{"formula": "Ti4CN", "sg": "I-4m2", "case": "(100) surface, 4.2 Å film", "xc": "r²SCAN", "work function [eV]": 3.54}
{"formula": "VSi2", "case": "(001)-cut slab, about 10 Å thick, with Ta for the outermost V", "xc": "RPBE", "work function [eV]": 3.58}
{"formula": "IrGe", "case": "(001)-cut slab, about 9 Å thick, with Pb for the outermost Ge", "xc": "rSCAN", "work function [eV]": 4.41}
{"formula": "ZrIr3", "case": "(111)-cut slab, about 9 Å thick, with Ru for the outermost Ir", "xc": "GGA-PBE", "work function [eV]": 4.44}
{"formula": "(110)-oriented orthorhombic ordered NiGe0.5Si0.5 surface", "sg": "Pmm2", "case": "9.0 Å film", "xc": "GGA-PBE", "work function [eV]": 4.51}
{"formula": "(0001)-oriented D019 WCo3 surface", "sg": "P63/mmc", "case": "4.1 Å film", "xc": "AM05", "work function [eV]": 4.74}
{"formula": "MnP-type PdSi", "sg": "Pnma", "case": "(100) surface, 8.4 Å film", "xc": "r²SCAN", "work function [eV]": 4.88}
{"formula": "(311)-oriented cubic ThB6 surface", "sg": "Pm-3m", "case": "3.7 Å film", "xc": "r²SCAN+D4", "work function [eV]": 3.91, "experiment": "ThB6 (Pm-3m): work function 2.92 eV (Richardson plot, thermionic emission)"}